Calculated properties

HSE06 gives near-interfacial V_O in an amorphous Al2O3/In3GaZn2O8 bilayer, both layers amorphous (5.1 Å into the amorphous Al2O3 from interface 2, total charge +2, reaction: H in the O vacancy + H on a nearby anion → the vacancy + H2) (remark: one path at one site in one model; the H2 is bound to the site; an end point may not be fully relaxed; not checked against measurements) a forward barrier of 1.01 eV, a reverse barrier of 0.07 eV and a reaction energy (final less initial state) of 0.94 eV.

transition-state theory on r2SCAN+rVV10 predicts that one He atom in SiO2 in a low-density amorphous state (bottleneck of one cell, d(center–nearest atom) = 2.83 Å in the unperturbed host, guest–host d_min = 2.85 Å for He···O) (remark: not checked against measurements; the glass is a bond-switching model; may be far too high, as there is hardly a barrier; what the saddle joins is unconfirmed; uncertain by an order of magnitude or more; a real film may be far more permeable) has a log10 of the permeability in mol/(m s Pa) (that cell's, dilute gas, 25 °C) of -12.0, a log10 of the permeability in mol/(m s Pa) (that cell's, dilute gas, 200 °C) of -12.1, a log10 of the permeability in mol/(m s Pa) (that cell's, dilute gas, 400 °C) of -12.0 and a log10 of the permeability in mol/(m s Pa) (that cell's, dilute gas, 900 °C) of -12.0.